First-principles data

## CuInMg3 (C2/m, #12)
r2SCAN results
ħω_p (intraband, unscreened): 6.16 eV
lowest principal unscreened plasma frequency: 5.25 eV
lowest plasmon excitation energy: 11.46 eV
localized surface plasmon resonance quality factor −ε1/ε2 at 633 nm: 0.30
solar absorptivity of the opaque material: 26 %
light transmittance τv of a 10 nm layer: 13 %

## SrIrBN (P4/nmm)
r2SCAN results
mean atoms-in-molecules (AIM) basin volume for Sr: 16.4 Å3
mean atoms-in-molecules (AIM) basin volume for Ir: 18.6 Å3
mean atoms-in-molecules (AIM) basin volume for B: 4.9 Å3
mean atoms-in-molecules (AIM) basin volume for N: 17.4 Å3

## CeI6In2Tl (R3, #146)
r2SCAN+U results
mh* (ab plane): 0.96 mₑ
hole effective mass along the c axis: 2.4 mₑ

## Ba5Fe4S11 (Pmn2_1, #31)
r2SCAN+rVV10 results
single-crystal elastic constant C11: 68.2 GPa
single-crystal elastic constant C12: 36.8 GPa
single-crystal elastic constant C13: 26.4 GPa
single-crystal elastic constant C22: 46.2 GPa
single-crystal elastic constant C23: 28.1 GPa
single-crystal elastic constant C33: 87.0 GPa